First-principles data

Q: What does r²SCAN+rVV10 give for a slab model of the orthorhombic Pca21 ZrO2 (100) surface (free-standing, 6 cation layers) (polar axis along c, under -1.5% biaxial strain, clean surfaces) (remark: not checked against measurements)?
A: The polar displacement at the film center normalized to the bulk value (along the bulk polar direction) is 81 %, the mid-film cation–anion polar displacement (in-plane magnitude) is 0.257 Å and the unsigned cation–anion polar displacement along the film normal at mid-thickness is 0.000 Å.